* Sn4Si2Se3S5 [P1], (11-2) surface: r2SCAN+rVV10 surface formation energy 0.31 J m⁻²
* tetragonal AsB$_2$P(001) surface [#115]: r2SCAN+rVV10 (remark: may be polar) surface formation energy 2.09 J m⁻²
* hexagonal Mn$_3$Pt(10$\bar{1}$3) surface [#194]: r2SCAN surface formation energy 1.74 J m⁻²
* monoclinic AgAlCu$_2$GeS$_5$(010) surface [#9]: r2SCAN surface formation energy 0.44 J m⁻²
* MoTe3O9 [P31c], (10-12) surface: PBEsol surface formation energy 0.50 J m⁻²
* monoclinic Br$_3$GeI$_3$Na$_2$Sn(203) surface [#11]: r2SCAN+rVV10 surface formation energy 0.16 J m⁻²
* tetragonal Sb$_2$Zn(001) surface [#141]: r2SCAN surface formation energy 0.44 J m⁻²
* CaNiCuP2 [P4/nmm], (001) surface, no spin: r2SCAN surface formation energy 1.06 J m⁻²
* tetragonal Ba$_2$NbO$_6$Tl(101) surface [#87]: r2SCAN (remark: may be polar) surface formation energy 1.19 J m⁻²
* monoclinic O$_{12}$Pb$_4$TiZr$_3$(11$\bar{1}$) surface [#8]: r2SCAN surface formation energy 1.00 J m⁻²
* tetragonal Bi$_2$CCa$_6$(110) surface [#123]: r2SCAN surface formation energy 0.73 J m⁻²
* triclinic AlGa$_3$La$_2$N$_6$(110) surface [#1]: PBEsol surface formation energy 1.23 J m⁻²
* monoclinic ordered Mg$_{0.5}$Zn$_{0.5}$Se$_2$(102) surface [#14]: r2SCAN+rVV10 surface formation energy 0.58 J m⁻²
* hexagonal Ge$_6$HoMn$_6$(10$\bar{1}$0) surface [#191]: r2SCAN surface formation energy 1.39 J m⁻²
* (001) Zn₂GeSiAs₄ surface [#121]: r2SCAN+rVV10 surface formation energy 0.83 J m⁻²
* ZnIn3As3Te [R3m], (10-11) surface: r2SCAN+rVV10 (remark: may be polar) surface formation energy 0.85 J m⁻²
* Ge4Re3Te3 [Im-3m], (110) surface: r2SCAN+rVV10 surface formation energy 1.42 J m⁻²
* cubic AcInMg$_2$(311) surface [#225]: PBEsol surface formation energy 0.67 J m⁻²
* monoclinic Ba$_2$MgS$_3$SrTe$_2$(001) surface [#11]: r2SCAN+rVV10 (remark: perhaps lowered by a distortion) surface formation energy 0.40 J m⁻²
* Ti2Nb3Al [P-3m1], (01-11) surface: r2SCAN surface formation energy 2.31 J m⁻²
* tetragonal Ta$_3$Tc(110) surface [#129]: r2SCAN surface formation energy 2.96 J m⁻²
* monoclinic Cs$_2$STe$_2$(11$\bar{1}$) surface [#9]: r2SCAN+rVV10 surface formation energy 0.26 J m⁻²
* tetragonal Hg$_2$Mg$_4$Si(101) surface [#123]: r2SCAN surface formation energy 0.68 J m⁻²
* hexagonal CoSiTh(0001) surface [#194]: r2SCAN surface formation energy 1.55 J m⁻²